{"compound": "alpha-quartz silica", "space_group": "P3₂21, No. 154", "system": "Mg–S defect pair (Mg_Si–S_O), charge -1, spin 1/2, about C1 symmetry, nucleus: S with 1 Si at 2.08 Å and 1 Mg at 2.53 Å, part of the defect and with the most spin", "method": "r²SCAN on HSE06 geometries", "remark": "the sign means little, as η is near 1", "quadrupole coupling eQVzz/h of ³³S [MHz]": -35.3}
{"compound": "monoclinic HfO2", "space_group": "P21/c", "system": "S on O's site next to W on Hf's site, charge +1, spin 1/2, on the O site with 4 Hf at a mean 2.20 Å, about C1 symmetry, nucleus: S with 1 W at 2.27 Å and 3 Hf at 2.44 to 2.50 Å, part of the defect, 2.27 Å from the atom with the most spin", "method": "DD-PBE0 on HSE06 geometries", "quadrupole coupling eQVzz/h of ³³S [MHz]": -9.47, "net spin on the atom (in its Voronoi cell) [electrons]": 0.034}